Simulation summary

[r2SCAN] Cd2GeSiN4 in I-4, No. 82: electronic dielectric constant used for the polaron calculation = 5.68, static dielectric constant ε0 in the Fröhlich polaron model = 11.2, mode-averaged longitudinal polar-optical phonon energy = 72 meV
[r2SCAN] (100)-oriented Y6Co2In surface in Immm, No. 71: E_surf = 1.11 J m-2
[r2SCAN] Cu11Ga3 in Amm2, No. 38: ΔHf = -0.09 eV atom⁻¹
[r2SCAN] Tb4Pt3Cu in Pm, No. 6: V/N = 22.0 Å³/atom
[r2SCAN] CaLa2S2F4 in I4/mmm, (114) surface: E_surf = 0.72 J m-2
[r2SCAN] Ti2CrRh in P4/mmm, (111) surface: E_surf = 2.45 J m-2
[r2SCAN] KWTeO4F3 in P21/c, no spin: ΔHf = -2.27 eV atom⁻¹
[r2SCAN] Lu8NiGe3O20 in P1, No. 1: highest magnetic moment on any atom = 1.97 Bohr magnetons, μ_0M_s = 0.00 T, energy of the lowest non-ferromagnetic order relative to the ferromagnetic state = -7 meV per magnetic atom
[r²SCAN+U ΔSCF, scaled to measurement] Ca3HfSi2O9 in P21/c, No. 14: estimated position of the lowest-energy 4f–5d absorption of trivalent cerium = 3.36 eV
[r2SCAN] (11-1)-oriented NaNd3MnTi3O12 surface in P1, No. 1: E_surf = 1.30 J m-2
[r²SCAN+rVV10] (0001)-oriented ZrTaTe4 surface in P-3m1, No. 164: E_surf = 0.19 J m-2
[r2SCAN] LaIrIn4 in Cmcm, No. 63: K0 = 80 GPa
[r2SCAN] La3PtSn in Pnma: ΔHf = -0.97 eV atom⁻¹
[PBEsol] tetratin triphosphide in R-3m, No. 166: density = 5.96 g/cc, decomposition energy (negative if stable) = -19 meV atom⁻¹, DOS at the Fermi level = 0.27 per eV per atom [measured: density 5.87 g/cm³ (As3Sn4 type, X-ray diffraction)]
[r2SCAN] ZrTa2C3 in C2/m, No. 12: K0 = 302 GPa
[r2SCAN] CaBi2O4 in C2/c, (10-1) surface: E_surf = 0.28 J m-2